First-principles data

Zn3Hg2S4Te in Imm2, +0.8% biaxial strain in the (001) plane
functional: r2SCAN
volume: 23.8 Å3/atom

In3P2Sb in I4/mmm, at p = 1 GPa
functional: r2SCAN
ΔV/V0: -1.391 %

S4TeZr in P2/m
functional: rev-vdW-DF2
isotropic shear modulus μ (Hill approximation): 22.91 GPa
Young's modulus E in the Hill approximation: 56.25 GPa
ν_VRH: 0.227

NdPd2Sn2 in I4/mmm, cell parameters taken from NdPd2Ge2
functional: PBEsol+SOC
magnetic moment per atom: 0.68 μ_B/atom

Co2MnPt in Pmmm
functional: LDA
remark: not the ground state; doubtful
lowest q = 0 optical phonon frequency ν_opt (minus sign if imaginary): 138.7 cm-1

RuAu2O5 in I4mm
functional: r2SCAN+D3(BJ)
D(E) averaged from about 0.2 eV below to about 0.2 eV above EF: 0.221 states/eV per atom

Cs4NiPtSe4 in Cm
functional: r2SCAN
calculated minimum direct band gap: 1.233 eV

Cl6GaTa2 in C2/m, (001)-plane biaxial strain: -1.5%, cell clamped out of plane
functional: LDA
calculated band gap: 0.00 eV

Cu5Rh in P4/mmm
functional: PBEsol
D(E) averaged from about 0.2 eV below to about 0.2 eV above EF: 0.682 states/eV per atom
energy difference ΔE with respect to the C2/m phase: 16.09 meV/atom

CoIrMgSn in F-43m, (110)-plane biaxial strain: +3%
functional: WC
magnetic moment per atom: 0.08 μ_B/atom

RhTa in P4/nmm
functional: r2SCAN
E_f: -0.45 eV/atom

Mg4MnSe4Te in I-4
functional: BEEF-vdW
magnetic moment per atom: 0.50 μ_B/atom